First-principles data

Q: What does GGA-PBEsol give for a two-dimensional (2D) nanosheet of WSSe?
A: The formation energy is -0.74 eV per atom.

Q: What does GGA-PBEsol give for V4InAuSe8 (F-43m, No. 216)?
A: The formation energy is -0.54 eV per atom.

Q: What does WC give for Nb3Hf2C2N3 (Imm2) (remark: doubtful: it includes the strain energy of another functional's geometry)?
A: The formation energy is -1.19 eV per atom.

Task: estimate the SCAN result for Ta2Si3C5 (P3m1, No. 156) (remark: doubtful: it includes the strain energy of another functional's geometry).
Answer: formation energy -0.10 eV per atom

Task: estimate the LAK result for ordered Ta0.5Nb0.5C (Pmm2, No. 25) (remark: doubtful: it includes the strain energy of another functional's geometry).
Answer: formation energy -0.20 eV per atom

Q: What does r²SCAN give for SbMnO3 (I4mm, No. 107) (remark: doubtful: it includes the strain energy of another functional's geometry)?
A: The formation energy is -1.52 eV per atom.

Q: What does LDA give for Au2Cl3 (R-3c)?
A: The formation energy is -0.17 eV per atom.

Task: estimate the SevenNet-0 (machine-learned potential) result for NbLuO4 (P-4m2, No. 115).
Answer: formation energy -2.97 eV per atom

Task: estimate the GGA-PBE result for IrSn4 (Ccce) (remark: doubtful: it includes the strain energy of another functional's geometry).
Answer: formation energy -0.16 eV per atom

Task: estimate the SevenNet-l3i5 (machine-learned potential) result for NiRu3GeSi3 (Pm, No. 6).
Answer: formation energy -0.51 eV per atom

Task: estimate the LDA result for ordered W0.5Mo0.5N (Pmm2, No. 25) (remark: doubtful: it includes the strain energy of another functional's geometry).
Answer: formation energy -0.62 eV per atom

Q: What does PET-OMAD-S (machine-learned potential) give for IrSi (F-43m, No. 216)?
A: The formation energy is -0.07 eV per atom.
As measured, IrSi (Pnma) has a formation enthalpy of -134 kJ/mol (298 K).